Computed values

AgCu3Pt (space group R3m, no. 160) by HSE03 => mean density of states in a window of roughly ±0.2 eV centred on E_F 0.278 states/eV per atom
O4ScW (space group Cmmm, no. 65) by HSE06 hybrid DFT => mean density of states in a window of roughly ±0.2 eV centred on E_F 0.085 states/eV per atom
CoV (space group Pm-3m, no. 221), in the unit cell of VRu by DFT-LDA => mean density of states in a window of roughly ±0.2 eV centred on E_F 1.323 states/eV per atom, mean Fermi velocity ⟨v_F⟩ 2.238 10⁵ m/s, DOS spin polarization near E_F 59.58 %, maximum atom-resolved spin moment 1.230 Bohr magnetons
PbSiSn2 (space group P3m1, no. 156), in the unit cell of Sn2GeSi by HSE06 hybrid DFT => mean density of states in a window of roughly ±0.2 eV centred on E_F 0.122 states/eV per atom
AuPt2 (space group I4/mmm, no. 139) by r2SCAN meta-GGA => mean density of states in a window of roughly ±0.2 eV centred on E_F 1.181 states/eV per atom, mean Fermi velocity ⟨v_F⟩ 3.756 10⁵ m/s
HfSeTe (space group P-3m1, no. 164) by optB88-vdW => mean density of states in a window of roughly ±0.2 eV centred on E_F 0.240 states/eV per atom
CN2Nb2Ti (space group I4/mmm, no. 139) by WC => mean density of states in a window of roughly ±0.2 eV centred on E_F 0.352 states/eV per atom
Cu3PdPt2 (space group P4/mmm, no. 123) by HISS => mean density of states in a window of roughly ±0.2 eV centred on E_F 0.319 states/eV per atom
SrAgNiZn (space group R3m) by GGA-PBEsol => mean density of states in a window of roughly ±0.2 eV centred on E_F 0.531 states/eV per atom, mean Fermi velocity ⟨v_F⟩ 4.965 10⁵ m/s, shear modulus (VRH average) 18.86 GPa, modulus of elasticity (Hill average) 50.94 GPa, single-crystal elastic constant C11 121.1 GPa, single-crystal elastic constant C12 78.37 GPa
Au3Pd (space group Pmm2, no. 25) by MS-PBEl => mean density of states in a window of roughly ±0.2 eV centred on E_F 0.343 states/eV per atom, mean Fermi velocity ⟨v_F⟩ 8.730 10⁵ m/s
CoIr2Ru2 (space group Immm, no. 71) by rMS-RPBEl => mean density of states in a window of roughly ±0.2 eV centred on E_F 0.990 states/eV per atom, DOS spin polarization near E_F -3.47 %, maximum atom-resolved spin moment 1.226 Bohr magnetons
Ge3Si2C (space group P3m1), -0.5% biaxial strain in the (10-10) plane by r2SCAN meta-GGA => mean density of states in a window of roughly ±0.2 eV centred on E_F 0.063 states/eV per atom, strain energy per atom 0.606 meV per atom, mean biaxial stress (tension positive) -1.090 GPa